{"compound": "N2H4 adsorbed on I-precovered Mo(321) with 6.3 I atoms per nm²", "system": "1.11 nm² cell", "method": "rev-vdW-DF2", "Bader net charge Q_ads [e]": 0.05, "work function change upon adsorption, ΔΦ [eV]": -0.07, "largest harmonic frequency of the adsorbed species [cm^-1]": 3285}
{"compound": "SiCl4 adsorbed on Si-terminated Mo3Si(110) precovered with 11.8 N per nm²", "system": "1.35 nm² cell", "method": "rev-vdW-DF2", "remark": "the surface itself rearranges; the layer rearranges into a lower form than its reference; may include a further rebuilding of the surface", "Bader net charge Q_ads [e]": -0.01, "work function change upon adsorption, ΔΦ [eV]": -0.18, "largest harmonic frequency of the adsorbed species [cm^-1]": 598}
{"compound": "hydrogen atom adsorbed on Al/Rh-terminated RhAl (110) with a prior H coverage of 13.8 per nm²", "system": "1.01 nm² cell", "method": "rev-vdW-DF2", "Bader net charge Q_ads [e]": -0.30, "work function change upon adsorption, ΔΦ [eV]": -0.11, "largest harmonic frequency of the adsorbed species [cm^-1]": 1757}
{"compound": "H_ad on Cp/Ir(211) with a Cp surface density of 2.2 nm⁻²", "system": "1.82 nm² cell", "method": "rev-vdW-DF2", "Bader net charge Q_ads [e]": -0.14, "work function change upon adsorption, ΔΦ [eV]": 0.05, "largest harmonic frequency of the adsorbed species [cm^-1]": 2052}
{"compound": "SiH3SiHSiH3 adsorbed on F-precovered (15.7 nm⁻²) Si-terminated TaSi2(10-12)", "system": "1.53 nm² cell", "method": "rev-vdW-DF2", "remark": "the surface itself rearranges; the layer rearranges into a lower form than its reference; the search may have missed a lower arrangement of the layer; may include a further rebuilding of the surface", "Bader net charge Q_ads [e]": 0.37, "work function change upon adsorption, ΔΦ [eV]": -0.48, "largest harmonic frequency of the adsorbed species [cm^-1]": 2212}
{"compound": "Rh(acac)(cod) adsorbed on Rh(211) precovered with 7.9 NH per nm²", "system": "1.78 nm² cell, acac: acetylacetonate, cod: 1,5-cyclooctadiene", "method": "rev-vdW-DF2", "Bader net charge Q_ads [e]": -0.05, "work function change upon adsorption, ΔΦ [eV]": -0.09, "largest harmonic frequency of the adsorbed species [cm^-1]": 3072}
{"compound": "CH2CH2OH on ruthenium(0001) with a Me-amd precoverage of 3.1 per nm²", "system": "1.59 nm² cell, Me-amd: N,N'-dimethylacetamidinate", "method": "rev-vdW-DF2", "Bader net charge Q_ads [e]": -0.41, "work function change upon adsorption, ΔΦ [eV]": 0.19, "largest harmonic frequency of the adsorbed species [cm^-1]": 3144}